First-principles data

At the r2SCAN level, SrMg$_2$AsP (No. 156) (1 + 1 superlattice) shows a hole conductivity effective mass (directional harmonic mean) of 0.339 m0 and an ω$_{max}$(Γ) of the simulation cell of 302.8 cm^-1. At the PET-OMAD-S (machine-learned potential) level, the Hf-Pd-Al compound HfPd$_2$Al (No. 139) shows a total energy with respect to the Fm$\bar{3}$m structure of -0.20 meV/atom. According to r2SCAN, the Cd-Zr-Ag compound CdZrAg (No. 194) has an intrinsic resistivity at 300 K of 34.5 μΩ-cm. According to rSCAN, PbGe5 (Imm2) has an average DOS within approximately ±0.2 eV of the Fermi level of 0.058 states/eV per atom. According to rVV10, Cu$_2$TeCl$_6$ (No. 148) has a computed min. direct gap of 1.326 eV. According to HISS, Cs$_2$TiF$_4$Cl$_2$ (No. 12) (at 3 GPa) (remark: without LO-TO splitting) has a highest Γ-point phonon frequency of 605 cm^-1. At the PET-OMat-S (machine-learned potential) level, the copper indium zirconium selenide CuInZrSe$_3$ (No. 11) (remark: without LO-TO splitting) shows a highest Γ-point phonon frequency of 231 cm^-1. At the r2SCAN level, the zinc indium titanium oxide ZnIn$_2$TiO$_6$ (No. 146) (-4.5% uniaxial strain along [0001]) shows a mean atomic volume of 11.3 Å³/atom. According to GFN1-xTB (tight binding), B5N2P2As (I-4m2) (-2% uniaxial strain along [001]) has an E(ε) − E(0) of 4.080 meV/atom and a uniaxial normal stress (compression negative) of -6.614 GPa. According to PBEsol, the zinc germanide Zn$_2$Ge (No. 225) (on the lattice of Zn2Si) has an average DOS within approximately ±0.2 eV of the Fermi level of 0.195 states/eV per atom and an avg. Fermi velocity v$_F$ of 10.38 10⁵ m/s. At the HSE12s level, YRuAl2 (Cmcm) shows a computed energy band gap of 0.00 eV. At the r2SCAN level, the cobalt palladium arsenide CoPdAs (No. 216) (on the lattice of RuPdAs) shows a total magnetic moment per atom of 0.44 μB/atom. According to GFN1-xTB (tight binding), Al2PAs (Pmc21) (at 6 GPa) has a mean atomic volume of 19.9 Å³/atom. At the HSE06 level, Cd$_2$Zn$_3$S$_2$Te$_3$ (No. 160) (+0.8% biaxial strain in the (0001) plane) shows a lowest zone-centre optic mode frequency (negative when imaginary) of 26.85 cm^-1. At the HSE06 level, TiTa3C2P2 (P3m1) shows an incompressibility of 248 GPa. According to rVV10, GeAsSe (No. 52) (+3% biaxial strain in the (001) plane, other dimensions held) (remark: without LO-TO splitting) has a highest Γ-point phonon frequency of 282 cm^-1.